DFT results

Compound & Case & Method & top of the slab's occupied states referenced to vacuum after the step once any gaseous product has left [eV] & Post-reaction slab LUMO (vs. vacuum, any volatile product removed) [eV] & Change in slab dipole per cell along the outward normal from before to after the step, once any volatile product has left [e Å] \\
\hline
α-cristobalite SiO2(101) with a single-silanol density of 4.9 nm⁻² & reaction O-H* + Ti(OtBu)4 → O-Ti(OtBu)3* + tBuOH (first ligand exchange), lateral cell size 1.63 nm² & r²SCAN+rVV10 & -6.69 & -2.01 & 0.64 \\